1. BaHfAsPO8 (space group Cm): mBEEF (remark: doubtful: it includes the strain energy of another functional's geometry) formation energy per atom -2.9 eV/atom
2. O3-sodium titanium disulfide, neutral point defect H$_\text{i}$, pure-element reservoirs, 28-atom supercell: AM05 (remark: doubtful: it includes the strain energy of another functional's geometry) formation energy E$_{f}$ 1.0 eV
3. chalcopyrite CuAlS2 (space group I-42d), Hg substituting for Cu, 25% Hg: LDA calculated widest DOS gap near the Fermi level E$_{F}$ 1.081 eV, calculated E$_{LUMO}$ − E$_{HOMO}$ 0.000 eV [measured: undoped CuAlS2 (chalcopyrite, I-42d): band gap = 3.5 eV]
4. BaMg2AgIn (space group I4mm), neutral O interstitial, 45-atom cell: r2SCAN DOS near E$_{F}$ (about ±0.4 eV) 0.629 states/eV per atom